First-principles data

Q: What does r²SCAN+rVV10 give for a gain peak (mostly the Si-H stretch of SiH bonded to three Si; the lower in wavenumber of 2 such) in the infrared difference spectrum (after less before, reacting groups only, field normal to the surface, 20 cm-1 line width) of the step BH3(g) → BH2* + H* (at two bonded surface atoms (bare Si and bare Si)) on (110)-oriented silicon with hydrogen surface termination outside the reaction site (1.3 nm² per periodic cell) (remark: the product may have lower forms)?
A: The harmonic frequency ω is 2158 cm-1.

Q: What does PBEsol give for the band of the bend of NH bonded to two Si (the lower in wavenumber of 2 such; 2 modes per cell) at the reacting site before the step N-H* + MoF6 → N-MoF5* + HF on β-Si3N4(0001) with 6.0 NH2 and 6.0 NH per nm² (1.5 nm² cell) (remark: such values missed their lab check in r2SCAN+rVV10)?
A: The intensity-weighted average harmonic wavenumber is 835 cm-1.

Q: What does r²SCAN give for a nearest-neighbor C_Si–V_Si pair in low quartz (SiO2) (charge -4, C1 symmetry, local vibrational mode: the 2nd highest of 2) (remark: its lab check passed, but had no case like this; the structure may be metastable in r2SCAN; may lie within the host's longitudinal optical band)?
A: The harmonic frequency ω is 1272 cm-1, the harmonic vibrational wavenumber after ¹²C → ¹³C isotopic substitution of the defect's C is 1250 cm-1 and the ω_harm (¹⁶O→¹⁸O, one O at 1.33 Å from defect C) is 1260 cm-1.

Q: What does PBEsol at r²SCAN's lattice give for the P_Hf defect in monoclinic HfO2 (P21/c) (charge -1, C1 symmetry, local vibrational mode: the only one) (remark: its lab check passed, but had no case like this; may lie within the host's longitudinal optical band)?
A: The harmonic frequency ω is 807 cm-1.

Q: What does RPBE at r²SCAN's lattice give for Mg on Al's site next to interstitial H in alpha-Al2O3 (R-3c) (charge 0, C1 symmetry, local vibrational mode: the highest of 3, mainly a stretch of O-H) (remark: rough, as the stretch pulls hard on its neighbours)?
A: The harmonic frequency ω is 2973 cm-1.